Simulation summary

MnIr1−xGax (x = 0.25) (space group P4/mmm, no. 123), chemically disordered alloy / r²SCAN / V/N: 13.8 Å^3/atom